{"formula": "Zr-Ru-Ni-In compound ZrRuNiIn", "sg": "F-43m", "case": "(110) face, 9.0 Å slab", "xc": "r2SCAN meta-GGA", "average distance from each atom to its closest neighbor [Å]": 2.634, "film thickness measured between the outermost atomic centers [Å]": 7.268, "smallest interatomic separation [Å]": 2.567}
{"formula": "Rh-Pt compound Rh₅Pt₂", "sg": "I4/mmm", "case": "(101) face, 8.0 Å slab", "xc": "r2SCAN meta-GGA", "average distance from each atom to its closest neighbor [Å]": 2.604, "film thickness measured between the outermost atomic centers [Å]": 7.260, "smallest interatomic separation [Å]": 2.540}
{"formula": "bismuth arsenide BiAs₃", "sg": "R-3m", "case": "(0001) face, 11.0 Å slab", "xc": "DFT (PBEsol)", "average distance from each atom to its closest neighbor [Å]": 2.596, "film thickness measured between the outermost atomic centers [Å]": 8.785, "smallest interatomic separation [Å]": 2.517}
{"formula": "(010)-oriented As5 Bi1 Y6 surface", "sg": "C2/m", "case": "18.6 Å slab", "xc": "r2SCAN meta-GGA", "average distance from each atom to its closest neighbor [Å]": 2.871, "film thickness measured between the outermost atomic centers [Å]": 16.81, "smallest interatomic separation [Å]": 2.797}
{"formula": "(11-20)-oriented Br6 Mg1 Rb1 Sb1 surface", "sg": "P312", "case": "14.1 Å slab", "xc": "HSE06 hybrid DFT", "average distance from each atom to its closest neighbor [Å]": 2.688, "film thickness measured between the outermost atomic centers [Å]": 13.98, "smallest interatomic separation [Å]": 2.427}
{"formula": "Au-Ag-Sn compound Au₄Ag₄Sn", "sg": "I4/mmm", "case": "(110) face, 6.3 Å slab", "xc": "r2SCAN meta-GGA", "average distance from each atom to its closest neighbor [Å]": 2.864, "film thickness measured between the outermost atomic centers [Å]": 4.229, "smallest interatomic separation [Å]": 2.804}
{"formula": "La2 O1 S2", "case": "(010) film, around 8 Å in thickness, indices relative to the ordered structure's axes, outermost S exchanged for Te", "xc": "DFT (PBEsol)", "average distance from each atom to its closest neighbor [Å]": 2.628, "geometric thickness (center to center of the outermost atoms) [Å]": 6.878, "distance from a substituted site to the nearest host atom in the film [Å]": 3.163}
{"formula": "Ba-Pd-Sn compound BaPdSn₃", "case": "(100) film, thickness ~10 Å, Au replacing the outermost Pd atoms", "xc": "DFT (PBEsol)", "average distance from each atom to its closest neighbor [Å]": 2.853, "geometric thickness (center to center of the outermost atoms) [Å]": 7.676, "distance from a substituted site to the nearest host atom in the film [Å]": 2.675}
{"formula": "lanthanum copper silicide La₂Cu₃Si", "sg": "P6₃/mmc", "case": "(10-10) face, 4.8 Å slab", "xc": "r2SCAN meta-GGA", "average distance from each atom to its closest neighbor [Å]": 2.635, "film thickness measured between the outermost atomic centers [Å]": 3.491, "smallest interatomic separation [Å]": 2.441}
{"formula": "Hf-Pd compound Hf₃Pd₅", "sg": "P4/mmm", "case": "(110) face, 12.0 Å slab", "xc": "r2SCAN meta-GGA", "average distance from each atom to its closest neighbor [Å]": 2.717, "film thickness measured between the outermost atomic centers [Å]": 9.619, "smallest interatomic separation [Å]": 2.661}
{"formula": "TiWCu", "case": "(100) film, about 8 Å thick (on the ordered crystal's own axes), with Pt for the outermost Cu", "xc": "DFT (PBEsol)", "average distance from each atom to its closest neighbor [Å]": 2.581, "geometric thickness (center to center of the outermost atoms) [Å]": 6.176, "distance from a substituted site to the nearest host atom in the film [Å]": 2.555}
{"formula": "(001)-oriented Ge1 Mn1 O3 surface", "sg": "C2/c", "case": "5.2 Å slab", "xc": "HSE06 hybrid DFT", "remark": "not the ground state", "average distance from each atom to its closest neighbor [Å]": 1.784, "film thickness measured between the outermost atomic centers [Å]": 5.060, "smallest interatomic separation [Å]": 1.717}